Calculated properties

When monoclinic KNa2TlBrCl3 (Pm, no. 6) is calculated with GGA-PBEsol, the lowest optical phonon at the zone centre (negative if imaginary) is 46.27 cm⁻¹.